Calculated properties

* GaAlNP [P3m1, trigonal], (11-20) facet, slab thickness = 5.3 Å: PBEsol+D3 (remark: doubtful: it includes the strain energy of another functional's geometry) surface energy 1.0 J/m²
* Ni₂Cu₃ [I4/mmm, tetragonal], (110) facet, slab thickness = 3.5 Å: DFT (PBEsol) (remark: doubtful: the reference from which the result counts may be unsound) surface energy 2.2 J/m²
* monoclinic InGaO₃, (100) facet, slab thickness = 6.4 Å: DFT (LDA) (remark: doubtful: it includes the strain energy of another functional's geometry) surface energy 0.7 J/m²
* WN [P6₃mc, hexagonal], (10-10) facet, slab thickness = 7.5 Å: DFT (PBEsol) surface energy 1.6 J/m²
* FeSi-type CrSi, (001) facet, slab thickness = 6.8 Å: PET-OMat-S (machine-learned potential) surface energy 2.2 J/m²
* wurtzite GaAs, (11-20) facet, slab thickness = 4.0 Å: PW91 surface energy 0.4 J/m²; vs experiment: GaAs (F-43m): surface energy = 0.73 J/m² (single crystal, (110) face, indentation bend fracture)
* Nb₂WMo₂ [C2/m, monoclinic], (110) facet, slab thickness = 4.2 Å: DFT (PBE) (remark: doubtful: it includes the strain energy of another functional's geometry) surface energy 2.7 J/m²
* TiCrC2 [R-3m], (11-20) surface, 4.4 Å film: PET-OMat-S (machine-learned potential) surface energy 2.7 J/m²
* MnFe6 [C2/m], (001) surface, 5.6 Å film: MEAM (force field) surface energy 2.3 J/m²
* wurtzite CdS [P6₃mc, hexagonal], (10-10) facet, slab thickness = 7.3 Å: PBE+D3 (remark: doubtful: it includes the strain energy of another functional's geometry) surface energy 0.5 J/m²
* Li₂ZnSi₃ [P3m1, trigonal], (11-20) facet, slab thickness = 6.1 Å: DFT (PBE) surface energy 0.8 J/m²
* Co₂Cu [C2/m, monoclinic], (100) facet, slab thickness = 9.0 Å: DFT (PBE) surface energy 1.9 J/m²
* β-Si₃N₄ [P6₃/m, hexagonal], (0001) facet, slab thickness = 7.3 Å: non-SCC DFTB (tight binding) surface energy 1.6 J/m²; vs experiment: Si3N4 (phase not stated): mean surface energy = 1.8 J/m² (clean powder surface)
* Au₂Ag [P-3m1, trigonal], (11-20) facet, slab thickness = 7.2 Å: DFT (LDA) (remark: doubtful: it includes the strain energy of another functional's geometry) surface energy 1.4 J/m²
* WSiC₂ [P6₃mc, hexagonal], (11-20) facet, slab thickness = 6.2 Å: MACE-MPA-0 (machine-learned potential) surface energy 2.2 J/m²
* rhombohedral LaGaO3 [R-3c], (11-20) surface, 11.2 Å film: DFT (PBE) surface energy 0.9 J/m²